Simulation summary

## HgSe, (110) film, about 9 Å thick, with S for the outermost Se
LAK results
ionization energy: 5.74 eV